Simulation summary

monoclinic C8H12O4S in P2_1, monoclinic / r²SCAN+rVV10 shifted to the HSE06 gap / absorption threshold for vertical transitions at α = 1 μm⁻¹ 5.43 eV / calculated onset–gap separation (E_onset − E_gap) 0.14 eV / absorption threshold for vertical transitions at α = 10 μm⁻¹ 6.95 eV / optical absorption coefficient for vertical transitions at a wavelength of 589 nm 0.00 per μm / limiting efficiency of a 0.5-micrometre-thick solar cell based on the direct absorption spectrum 0.0 %